Simulation summary

rutile stannic oxide [P4_2/mnm], N_O defect, under +3% of biaxial strain in the (001) plane, 12.5% N; r2SCAN; net spin magnetic moment per cell: 1 μB; largest atomic spin magnetic moment: 0.632 μB
Al3Ga2N5 [R-3m], Si substituting for Ga, 25% Si; PBE+D3 (remark: doubtful: the run may have ended in a false, metastable or unconverged electronic or spin state); net spin magnetic moment per cell: 0.000 μB; largest atomic spin magnetic moment: 0.000 μB
3R-copper(I) aluminate, Cd_Al defect, 1 in 7; WC; net spin magnetic moment per cell: 0.999 μB; largest atomic spin magnetic moment: 0.111 μB
SiGe [P3m1], neutral Si vacancy (site 2 of 6), 48-atom cell; BLYP (remark: doubtful); net spin magnetic moment per cell: 0.294 μB; largest atomic spin magnetic moment: 0.062 μB
face-centered cubic nickel, In_Ni defect, 6.25% In; LDA (remark: doubtful); net spin magnetic moment per cell: 7.425 μB
Pb3SSeTe [P3m1], Al_Pb defect (next to 3 S and 3 Te), 1 in 12; r²SCAN+rVV10 (remark: doubtful: the moment doesn't fit the electron count, so bands are partly filled on this k-mesh); net spin magnetic moment per cell: 0.778 μB; largest atomic spin magnetic moment: 0.081 μB
Bi3Te2Se [P3m1], Br_Se defect (site 1 of 2), 1 in 6; PBE+D3(BJ) (remark: doubtful); net spin magnetic moment per cell: 0.317 μB; largest atomic spin magnetic moment: 0.038 μB
MgCl2 [P42/mnm], S substituting for Cl, under -1% of biaxial strain in the (001) plane, 1 in 16; r2SCAN; net spin magnetic moment per cell: 1 μB; largest atomic spin magnetic moment: 0.543 μB
NbTaLi2O6 [R3], V_Li^{0} defect (site 2 of 2), 40-atom cell; PBE; net spin magnetic moment per cell: 1 μB; largest atomic spin magnetic moment: 0.140 μB
CrNaSe2 [R-3m], V_Cr^{0} defect, 28-atom cell; LDA; net spin magnetic moment per cell: 15.03 μB; largest atomic spin magnetic moment: 3.086 μB
Al3Ga2As5 [Cm], Pb_Ga defect (site 2 of 2), 1 in 6; PBEsol (remark: doubtful); net spin magnetic moment per cell: 0.205 μB; largest atomic spin magnetic moment: 0.024 μB
ZnMg2S3 [P-3m1], Al_Zn defect, 1 in 4; PBE+D3 (remark: doubtful); net spin magnetic moment per cell: 0.327 μB; largest atomic spin magnetic moment: 0.088 μB
ZnBaSbF [P4/nmm], In_Zn defect, 1 in 8; PBE0 (remark: doubtful); net spin magnetic moment per cell: 1 μB
ZrMnO3 [R-3], H_i^{0} defect, 40-atom cell; optB86b-vdW; net spin magnetic moment per cell: 1 μB; largest atomic spin magnetic moment: 4.381 μB
Ta2LiNaO6 [R3], W_Ta defect (site 2 of 2), 1 in 8; optB86b-vdW (remark: doubtful); net spin magnetic moment per cell: 0.332 μB; largest atomic spin magnetic moment: 0.183 μB
Ti3ZrO8 [Pm], Zr_i^{0} defect, 24-atom cell; PW91 (remark: doubtful: the moment doesn't fit the electron count, so bands are partly filled on this k-mesh); net spin magnetic moment per cell: 1.778 μB; largest atomic spin magnetic moment: 0.345 μB